- substitutional aluminum (Al_In) with additional hydrogen near the a-HfO2/a-In3GaZn2O8 heterointerface, d_int = 6.9 Å (in a-In3GaZn2O8, from interface #1): HSE06 (remark: one site in one model; includes a wider rearrangement of the stack; not checked against measurements) binding energy relative to interstitial H 6.3 Å into amorphous In3GaZn2O8, bound positive, Fermi level at the amorphous In3GaZn2O8 valence band edge 0.47 eV, Eb(H) referenced to H interstitial 6.3 Å inside a-In3GaZn2O8, bound > 0, EF = midgap of a-In3GaZn2O8 0.47 eV, energy to release H to an interstitial site 6.3 Å into amorphous In3GaZn2O8, Fermi level at the CBM of amorphous In3GaZn2O8 0.47 eV